Computed values

Task: estimate the r²SCAN result for O at the Cl position in K2SCl6 (Fm-3m) (1/24 substitution).
Answer: substitution energy -0.3 eV

Q: What does PBEsol give for Cu at the Pd position (site 1 of 4) in Ti2NbPd8 (P-1) (1/24 substitution)?
A: The substitution energy is 0.6 eV.

Task: estimate the BEEF-vdW result for Cs at the Ba position in Ruddlesden-Popper Ba2ZrO4 (1/10 substitution) (remark: doubtful: it includes the strain energy of another functional's geometry).
Answer: substitution energy 4.5 eV

Task: estimate the HSE06 result for Bi at the In position in rock-salt InTe (1/16 substitution) (remark: doubtful).
Answer: substitution energy 0.6 eV

Q: What does HSE06 give for Br at the Se position (site 4 of 4) in KLaGeSe4 (P21) (1/16 substitution) (remark: doubtful: it includes the strain energy of another functional's geometry)?
A: The substitution energy is 0.8 eV.

Task: estimate the r²SCAN result for Ga at the Ta position in wolframite-type ScTaO4 (P2/c) (1/4 substitution).
Answer: substitution energy 8.8 eV

Task: estimate the PET-OMAD-S (machine-learned potential) result for Hg substituting for Al in W6IrAl (Pm-3) (1 in 4).
Answer: substitution energy 2.7 eV

Q: What does r²SCAN give for Cl substituting for Se in Zr2Se (P63/mmc) (1 in 8)?
A: The substitution energy is 0.9 eV.

Q: What does PBEsol give for Cd at the Al position in WAl12 (Im-3) (1/24 substitution)?
A: The substitution energy is 0.7 eV.

Task: estimate the r²SCAN result for La at the Y position (next to 2 As and 4 Se) in Y4AsSe3 (I4/mmm) (1/16 substitution).
Answer: substitution energy -0.2 eV

Task: estimate the SCAN+rVV10 result for Mo at the W position in WAl5 (P6322) (1/6 substitution) (remark: doubtful: it includes the strain energy of another functional's geometry).
Answer: substitution energy -0.6 eV

Q: What does HSE06 give for vanadium at the W position in CaWO4 (C2/c) (1/4 substitution) (remark: doubtful: it includes the strain energy of another functional's geometry)?
A: The substitution energy is 2.0 eV.

Task: estimate the PBEsol result for Au at the Ni position in Zr2Ti3Ni2 (C2/m) (1/8 substitution).
Answer: substitution energy 0.0 eV

Q: What does PET-MAD-S 1.6+D3(BJ) (machine-learned potential) give for Ag at the Cd position in BaCaCdSb2 (Cmc21) (1/6 substitution)?
A: The substitution energy is 0.5 eV.

Task: estimate the PET-OMat-S (machine-learned potential) result for Si substituting for In in Bi2Te3-type In2Te3 (R-3m) (1 in 14) (remark: doubtful: it includes the strain energy of another functional's geometry).
Answer: substitution energy 0.9 eV

Task: estimate the r2SCAN-L result for Nb substituting for Ti in TiCr2 (Fd-3m) (1 in 8) (remark: doubtful: it includes the strain energy of another functional's geometry).
Answer: substitution energy 0.0 eV

Task: estimate the r²SCAN result for Pb at the Nb position (6-fold site) in Nb3Si2 (P4/mbm) (1/18 substitution).
Answer: substitution energy 4.8 eV

Q: What does r²SCAN give for W at the Mo position in V5MoFe2 (I4/mmm) (1/4 substitution)?
A: The substitution energy is 0.2 eV.

Q: What does r2SCAN+SOC give for Zr at the Ba position in BaAg2In2 (Cmme) (1/6 substitution) (remark: doubtful: it includes the strain energy of another functional's geometry)?
A: The substitution energy is 2.5 eV.

Q: What does MS0 give for Ba at the Nb position in NbTe4 (C2/c) (1/6 substitution) (remark: doubtful: it includes the strain energy of another functional's geometry)?
A: The substitution energy is -0.5 eV.

Task: estimate the rMS-RPBEl result for Mn at the vanadium position (site 1 of 3) in TiTa2V3C3 (P3m1) (1/12 substitution) (remark: doubtful: it includes the strain energy of another functional's geometry).
Answer: substitution energy 0.7 eV

Task: estimate the PET-OMat-S (machine-learned potential) result for Cd substituting for Al in Cs2LiAlCl6 (Fm-3m) (1 in 4).
Answer: substitution energy 2.2 eV

Task: estimate the PBEsol result for S at the O position in rutile RuO2 (1/16 substitution).
Answer: substitution energy 2.4 eV

Task: estimate the BEEF-vdW result for Ag at the Zn position (6-fold site) in ordered inverse spinel Zn2TiO4 (1/8 substitution) (remark: doubtful: it includes the strain energy of another functional's geometry).
Answer: substitution energy 3.5 eV